Computed values

Calculations on V₅Rh₄Ir in P4/mmm with r²SCAN yield a largest magnetic moment from the spin density integrated over an atomic sphere of 0.80 μB.

With r²SCAN, we obtain for Pd3Sn4 in C2/m a distance between the nearest palladium and tin atoms of 2.66 Å.